Calculated properties

[anisotropic Eliashberg theory in r2SCAN] Au8 Li5 Sn3 [Pm-3m, #221]: anisotropic Migdal–Eliashberg critical temperature Tc calculated with r²SCAN = 1.5 K
[anisotropic Eliashberg theory in r2SCAN] Ga4 Ti2 Zr1 [I4/mmm, #139]: anisotropic Migdal–Eliashberg critical temperature Tc calculated with r²SCAN = 0.7 K
[anisotropic Eliashberg theory in r2SCAN] Li3B2 [R-3m]: anisotropic Migdal–Eliashberg critical temperature Tc calculated with r²SCAN = 27.1 K
[anisotropic Eliashberg theory in r2SCAN] Lu2 Ni1 Pd1 [P4/mmm, #123]: anisotropic Migdal–Eliashberg critical temperature Tc calculated with r²SCAN = 0.0 K
[anisotropic Eliashberg theory in r2SCAN] Al1 Ca1 Si1 [P63/mmc, #194]: anisotropic Migdal–Eliashberg critical temperature Tc calculated with r²SCAN = 4.2 K [expt.: Al1 Ca1 Si1 (phase not stated): superconducting temperature 8 K (approximate)]
[anisotropic Eliashberg theory in r2SCAN] Cs2AgHgBr6 [I4/mmm]: anisotropic Migdal–Eliashberg critical temperature Tc calculated with r²SCAN = 0.8 K
[anisotropic Eliashberg theory in r2SCAN] As2 Ir2 Rb1 [I4/mmm, #139]: anisotropic Migdal–Eliashberg critical temperature Tc calculated with r²SCAN = 0.0 K
[anisotropic Eliashberg theory in r2SCAN] Au1 Ga2 [Fm-3m, #225]: anisotropic Migdal–Eliashberg critical temperature Tc calculated with r²SCAN = 1.2 K [expt.: superconducting temperature 1.14 K (fluorite, single crystal, ac susceptibility)]